| Crystal | Space group | Functional | Remark | Result |
|---|---|---|---|---|
| cesium calcium europium chloride Cs$_2$CaEuCl$_6$ | No. 225 | r2SCAN+rVV10 | the magnetic order is undecided | largest local moment 6.84 μ_B; magnetisation μ$_{0M}$ 0.25 T; FM stabilisation energy against the most favourable competing order 0.0 meV per magnetic atom |
| Co$_2$O(AsO$_4$) | No. 15 | r2SCAN+U | - | total magnetic moment per atom 0.00 Bohr magnetons per atom |
| EuB$_2$O$_3$F$_2$ | No. 14 | r²SCAN | the magnetic order is undecided | largest local moment 6.77 μ_B; magnetisation μ$_{0M}$ 1.03 T; FM stabilisation energy against the most favourable competing order -1 meV per magnetic atom |
| KBiPt2O6 | C2/m | r2SCAN+rVV10 | - | formation enthalpy -0.90 eV atom⁻¹ |